First-principles data

wurtzite-type Al₀.₆₇Sc₀.₃₃N with calcium substituted on 4.17% and hafnium on 4.17% of the cation sites, stress-free, Al₂₈Sc₁₆Hf₂Ca₂N₄₈ SQS supercell, one configuration | r2SCAN+rVV10 | mean basal-plane Born effective charge of Ca (⊥ c) 2.13 e | average Born effective charge of Ca along the c axis 2.09 e | mean basal-plane Born effective charge of N (⊥ c) -2.79 e | average Born effective charge of N along the c axis -2.97 e